Simulation summary

fcc Cu Σ9 (114)[1-10] symmetrical tilt grain boundary with Ru impurity, solute coverage of one atom per 1.08 nm² / r2SCAN (remark: this method missed its lab check) / E_seg at the most favorable segregation site, relative to a substitutional site in bulk Cu (negative if bound) -0.22 eV